Calculated properties

With DFT-HSE06, we obtain for monoclinic ordered Cd0.625Hg0.375Te [Pm, #6] (Pm ordering, 46% unlike pairs) (remark: doubtful: it includes the strain energy of another functional's geometry) a ΔE relative to the Pm ordered structure (33% unlike pairs) of 0.681 meV atom⁻¹.